DFT results

SO₂ (sulfurous anhydride) (Fm3̄m)
functional: RPA@r2SCAN
total energy with respect to the Aea2 structure: 1771 meV atom⁻¹